DFT results

double perovskite MgLa2ZrO6, (010)-oriented surface, film thickness 5.8 Å / TM / electron affinity: 2.2 eV
Zn2Ge3O8 (C2/m), (100)-oriented surface, film thickness 14.4 Å / DFT-PBEsol / electron affinity: 4.1 eV
Rb2PdBr4Cl2 (I4/mmm), (101) surface, 11.8 Å film / r2SCAN+rVV10 / electron affinity: 5.5 eV
KZnP (P63/mmc), (11-20)-oriented surface, film thickness 8.1 Å / DFT-r2SCAN / electron affinity: 2.1 eV
Ca2ZrO4 (Pbam), (010) surface, 19.6 Å film / HSEsol / electron affinity: 1.1 eV
germanium ditelluride (I-42d), (110)-oriented surface, film thickness 8.3 Å / DFT-PBEsol / electron affinity: 4.2 eV
In2Ga2N3As (Cm), (010)-oriented surface, film thickness 6.8 Å / DFT-HSE06 / electron affinity: 4.2 eV
KBiSTe (R3m), (11-20) surface, 4.3 Å film / DFT-PBEsol / electron affinity: 2.6 eV
KHfO3 (C2/c), (110)-oriented surface, film thickness 7.7 Å / rMS-RPBEl / electron affinity: 0.8 eV
KLi2Sb (Pmmn), (100) surface, 14.2 Å film / WC / electron affinity: 2.8 eV
Mg2Pb2Se3Te (P1), (010)-oriented surface, film thickness 4.2 Å / DFT (LDA) / electron affinity: 3.3 eV
bismuth(III) telluride (R3m), freestanding sheet, thickness of 3 layers / HSE06+D3 (remark: doubtful) / electron affinity: 4.5 eV; vs expt.: Bi2Te3 (R-3m): electron affinity = 5.2 eV
ordered YAs0.5Sb0.5 (P63/mmc), (11-20)-oriented surface, film thickness 8.3 Å / DFT-HSE06 / electron affinity: 3.8 eV
BaAl2S4, (100) film, about 8 Å thick (on the ordered crystal's own axes), with O for the outermost S / DFT-r2SCAN / electron affinity: 2.1 eV
scheelite-type calcium molybdate, (001)-oriented surface, film thickness 8.5 Å / DFT-PBEsol / electron affinity: 4.1 eV
strontium metatantalate (P-31m), (11-20)-oriented surface, film thickness 10.6 Å / DFT-r2SCAN / electron affinity: 3.3 eV
B4P3As (P3m1), (11-20)-oriented surface, film thickness 8.1 Å / DFT-PBEsol / electron affinity: 4.6 eV
SrSn2Te3 (Immm), (100)-oriented surface, film thickness 9.1 Å / r2SCAN+SOC / electron affinity: 3.2 eV
Rb2CdO2 (Pbcn), (001)-oriented surface, film thickness 9.4 Å / DFT-r2SCAN / electron affinity: 1.6 eV
SrO2 (Cmcm), (100) surface, 12.9 Å film / DFT-HSE06 / electron affinity: 1.1 eV
ScTaCo2Bi2 (Pmn21), (100) surface, 8.6 Å film / r2SCAN+rVV10 / electron affinity: 4.0 eV
HfPt2S3Se3 (Cm), freestanding sheet, thickness of 2 layers / HSE03 (remark: doubtful) / electron affinity: 4.9 eV
AgCd2AlO4 (I-42m), (100)-oriented surface, film thickness 5.1 Å / HSE12s (remark: doubtful: this k-mesh is coarse for a metal) / electron affinity: 5.0 eV
scandium(III) selenide (P21/m), (100)-oriented surface, film thickness 13.0 Å / MGGAC / electron affinity: 5.7 eV
Ga5NP4 (Imm2), (100) surface, 7.4 Å film / DFT (LDA) / electron affinity: 4.1 eV
YBiO2I2, Se-for-I substitution (Se_I) (next to 1 Bi, 4 I, 4 O and 4 Y) in a sheet, substitution level 1/8 / HISS (remark: doubtful) / electron affinity: 6.0 eV
InAl2NAs2, (11-20)-oriented film, roughly 8 angstroms thick, using the ordered phase's crystallographic axes / DFT-HSE06 / electron affinity: 4.1 eV
In3Al2P3As2 (Imm2), (100)-oriented surface, film thickness 6.1 Å / DFT-HSE06 / electron affinity: 4.6 eV
RbK4CuSb2 (R-3m), (11-20) surface, 11.8 Å film / DFT-PBEsol / electron affinity: 2.2 eV
SrMg2P2 (P-3m1), (11-20)-oriented surface, film thickness 8.6 Å / DFT-HSE06 / electron affinity: 2.4 eV
CsMnBiCl6 (P312), (11-20)-oriented surface, film thickness 6.8 Å / DFT-HSE06 / electron affinity: 2.9 eV
monocalcium aluminate (P21/m), (010)-oriented surface, film thickness 7.5 Å / DFT-HSE06 / electron affinity: 1.1 eV